DFT results

Nb1 Se2, ultrathin sheet, 2L, θ = 180°, Se atop Nb by r2SCAN -> work function 5.69 eV
VSSe, sheet, two layers, turned 180°, Se over V by PBE+D3(BJ) (remark: doubtful) -> work function 5.49 eV
Ge1 Pb1 Te2 Tl2, ultrathin sheet, 2L, θ = 180°, Te atop Tl by LDA -> work function 5.22 eV
PtTe, sheet, two layers, turned 180°, Te over Te by rev-vdW-DF2 -> work function 4.78 eV
As1 Br1 V1, ultrathin sheet, 2L, parallel, top-layer As over bottom-layer Br by PBE+D3(BJ) (remark: doubtful) -> work function 4.05 eV
HfSTe, sheet by PBE -> work function 4.79 eV
TiSe2, sheet, two layers, parallel, Se over Ti by r2SCAN -> work function 5.45 eV
Cl1 Y1, ultrathin sheet, 2L, parallel, top-layer Cl over bottom-layer Y by LDA -> work function 5.03 eV
Pt2 S1 Te1, ultrathin sheet by PBE+D3(BJ) (remark: doubtful) -> work function 4.52 eV
Al2 Cu1 S4, ultrathin sheet, 2L, parallel, top-layer S over bottom-layer Cu by PBE+D3(BJ) (remark: doubtful) -> work function 6.62 eV
Ge1 S1 Se1, ultrathin sheet, 2L, θ = 180°, S atop Ge by PBEsol+D3 (remark: doubtful) -> work function 5.66 eV
S1 Ta1 Te1, ultrathin sheet, 2L, parallel, top-layer S over bottom-layer Ta by PBE+D3(BJ) (remark: doubtful) -> work function 4.15 eV